First-principles data

VOs3Rh2 in P-62m, No. 189 by DFT (r2SCAN) => mean atomic volume 14 Å³ per atom
CsGdS4 in P4/nbm, No. 125 by r2SCAN+rVV10 => mean atomic volume 26 Å³ per atom
FeOCl-type zirconium nitride iodide by r2SCAN+D4 => mean atomic volume 25 Å³ per atom
sodium bismuth disulfide in R-3m, No. 166 by r2SCAN+rVV10 => mean atomic volume 23 Å³ per atom
Na2Pd3S4 in Fmmm by r2SCAN+rVV10 => mean atomic volume 20 Å³ per atom
BaHS(BH4) in Cm, No. 8 by DFT (r2SCAN) => mean atomic volume 15 Å³ per atom
LiScSi in P-62m, No. 189 by DFT (r2SCAN) => mean atomic volume 17 Å³ per atom
Li3MgZn2N3 in Imm2, No. 44 by hybrid DFT (HSE06) => mean atomic volume 10 Å³ per atom
Na2SrSe2 in P-3m1 by DFT-PBEsol => mean atomic volume 27 Å³ per atom
Rb3Nb2O6 in I4/mmm, No. 139 by DFT (r2SCAN) => mean atomic volume 17 Å³ per atom
NdRu2Ir2B4 in I41cd, No. 110 by r2SCAN+rVV10 => mean atomic volume 12 Å³ per atom
WN2H in P3m1, No. 156 by DFT (r2SCAN) => mean atomic volume 10 Å³ per atom